{"formula": "VF4", "sg": "P21/c", "xc": "rev-vdW-DF2", "remark": "has imaginary modes; open d shells are described poorly without a U", "minimum F-F distance [Å]": 2.597, "closest F-V contact [Å]": 1.739}